Computed values

Q: What does r2SCAN+rVV10 give for C6H9N15O4 [No. 2]?
A: The conduction-band density-of-states effective mass is 14 m0, the conduction band effective density of states N_c at room temperature is 1.3e+21 cm^-3, the E_CB2 − E_CB1 is 0.06 eV, the hole effective mass is 6.3 m0, the density-of-states mass m_d* for holes is 7.1 m0 and the effective density of states for holes at room temperature is 4.7e+20 cm^-3.

Task: estimate the r2SCAN+U result for Li2Cr3NbO8 [P63mc].
Answer: conduction-band density-of-states effective mass 10 m0, conduction band effective density of states N_c at room temperature 7.9e+20 cm^-3, energy distance to the next-lowest conduction band with the same spin orientation 0.00 eV, hole effective mass 14 m0, density-of-states mass m_d* for holes 17 m0 and effective density of states for holes at room temperature 1.8e+21 cm^-3

Task: estimate the DFT-r2SCAN result for SnGe2Si [No. 122].
Answer: conduction-band density-of-states effective mass 0.75 m0, conduction band effective density of states N_c at room temperature 1.6e+19 cm^-3, E_CB2 − E_CB1 0.00 eV, hole effective mass 0.26 m0, density-of-states mass m_d* for holes 0.61 m0 and effective density of states for holes at room temperature 1.2e+19 cm^-3

Task: estimate the r2SCAN+rVV10 result for Y2SnSe4 [Cmcm].
Answer: conduction-band density-of-states effective mass 1.1 m0, conduction band effective density of states N_c at room temperature 3e+19 cm^-3, E_CB2 − E_CB1 0.00 eV, hole effective mass 0.67 m0, density-of-states mass m_d* for holes 0.72 m0 and effective density of states for holes at room temperature 1.5e+19 cm^-3

Q: What does r2SCAN+rVV10 give for Tl2ICl [No. 160]?
A: The conduction-band density-of-states effective mass is 1.2 m0, the conduction band effective density of states N_c at room temperature is 3.1e+19 cm^-3, the E_CB2 − E_CB1 is 1.38 eV, the hole effective mass is 0.42 m0, the density-of-states mass m_d* for holes is 0.41 m0 and the effective density of states for holes at room temperature is 6.5e+18 cm^-3.

Task: estimate the r2SCAN+rVV10 result for K5SnBi3 [P21/c].
Answer: conduction-band density-of-states effective mass 0.10 m0, conduction band effective density of states N_c at room temperature 8.3e+17 cm^-3, E_CB2 − E_CB1 0.50 eV, hole effective mass 0.55 m0, density-of-states mass m_d* for holes 0.89 m0 and effective density of states for holes at room temperature 2.1e+19 cm^-3

Task: estimate the r2SCAN+rVV10 result for C8H5F [No. 4].
Answer: conduction-band density-of-states effective mass 6.7 m0, conduction band effective density of states N_c at room temperature 4.3e+20 cm^-3, E_CB2 − E_CB1 0.00 eV, hole effective mass 4.2 m0, density-of-states mass m_d* for holes 6.6 m0 and effective density of states for holes at room temperature 4.2e+20 cm^-3

Task: estimate the DFT-r2SCAN result for AcSnF7 [P21].
Answer: conduction-band density-of-states effective mass 0.71 m0, conduction band effective density of states N_c at room temperature 1.5e+19 cm^-3, E_CB2 − E_CB1 0.70 eV, hole effective mass 15 m0, density-of-states mass m_d* for holes 15 m0 and effective density of states for holes at room temperature 1.5e+21 cm^-3

Q: What does r2SCAN+rVV10 give for MgHgTe2 [I-42d]?
A: The conduction-band density-of-states effective mass is 0.13 m0, the conduction band effective density of states N_c at room temperature is 1.2e+18 cm^-3, the E_CB2 − E_CB1 is 1.08 eV, the hole effective mass is 0.71 m0, the density-of-states mass m_d* for holes is 1.6 m0 and the effective density of states for holes at room temperature is 5.1e+19 cm^-3.

Task: estimate the r2SCAN+rVV10 result for CsNaWS4 [No. 11].
Answer: conduction-band density-of-states effective mass 1.5 m0, conduction band effective density of states N_c at room temperature 4.7e+19 cm^-3, E_CB2 − E_CB1 0.32 eV, hole effective mass 1.7 m0, density-of-states mass m_d* for holes 3.8 m0 and effective density of states for holes at room temperature 1.9e+20 cm^-3

Q: What does DFT-r2SCAN give for Sr2InF7 [No. 14]?
A: The conduction-band density-of-states effective mass is 0.61 m0, the conduction band effective density of states N_c at room temperature is 1.2e+19 cm^-3, the E_CB2 − E_CB1 is 0.68 eV, the density-of-states mass m_d* for holes is 26 m0, the effective density of states for holes at room temperature is 3.4e+21 cm^-3 and the VB1–VB2 splitting is 0.00 eV.

Q: What does r2SCAN+rVV10 give for C14H8N4S6 [P-1]?
A: The conduction-band density-of-states effective mass is 6.4 m0, the conduction band effective density of states N_c at room temperature is 4e+20 cm^-3, the E_CB2 − E_CB1 is 0.01 eV, the hole effective mass is 2.4 m0, the density-of-states mass m_d* for holes is 3.3 m0 and the effective density of states for holes at room temperature is 1.5e+20 cm^-3.

Task: estimate the r2SCAN+rVV10 result for C9H12O5 [No. 2].
Answer: conduction-band density-of-states effective mass 10 m0, conduction band effective density of states N_c at room temperature 8.1e+20 cm^-3, E_CB2 − E_CB1 0.11 eV, hole effective mass 13 m0, density-of-states mass m_d* for holes 8.9 m0 and effective density of states for holes at room temperature 6.6e+20 cm^-3

Q: What does r2SCAN+rVV10 give for TlNpH2Cl8 [No. 2]?
A: The conduction-band density-of-states effective mass is 11 m0, the conduction band effective density of states N_c at room temperature is 8.8e+20 cm^-3, the energy distance to the next-lowest conduction band with the same spin orientation is 0.01 eV, the density-of-states mass m_d* for holes is 16 m0, the effective density of states for holes at room temperature is 1.6e+21 cm^-3 and the ΔE to next VB (same spin) is 0.28 eV.

Q: What does r2SCAN+rVV10 give for C16H18O4 [No. 14]?
A: The conduction-band density-of-states effective mass is 2.6 m0, the conduction band effective density of states N_c at room temperature is 1.1e+20 cm^-3, the E_CB2 − E_CB1 is 0.05 eV, the hole effective mass is 3.3 m0, the density-of-states mass m_d* for holes is 6.0 m0 and the effective density of states for holes at room temperature is 3.7e+20 cm^-3.

Task: estimate the r2SCAN+rVV10 result for C24H16CuF6O4 [No. 2].
Answer: conduction-band density-of-states effective mass 16 m0, conduction band effective density of states N_c at room temperature 1.7e+21 cm^-3, energy distance to the next-lowest conduction band with the same spin orientation 0.39 eV, spin splitting between the conduction band edges 0.34 eV, hole effective mass 37 m0 and density-of-states mass m_d* for holes 7.2 m0